crystal	symmetry	theory	hole mass (at 31° from the normal to the bc plane) [m_e]	hole mass (at 31° from c) [m_e]	hole mass (along b) [m_e]
GeNb2O6	C2/c, no. 15	r2SCAN	0.73	3.6	11